Crystal  Theory  Remark  0 K thermochemical threshold energy [eV]
gas-phase dissociative electron attachment e⁻ + AlMe(NH2) → AlMe + NH2⁻  ωB97M-V//ωB97X-D3(BJ)  not checked against measurements  2.17